* (101) Mg4PdY5 surface in P4/mmm, top layer YMg, then YMg and YPd: r2SCAN meta-GGA surface energy γ 1.11 J/m²
* (110) L21 GaNi2Sc surface, top layer GaNi2Sc, then GaNi2Sc: r2SCAN meta-GGA surface energy γ 1.49 J/m²
* Sr2Rh5B4 in Fmmm, (001) surface, ending in half a plane of Rh over Sr: r2SCAN meta-GGA surface energy γ 1.91 J/m²
* (001) Ag2Si2Sm surface in I4/mmm, top layer half a layer of Ag, then Si: r2SCAN meta-GGA surface energy γ 1.30 J/m²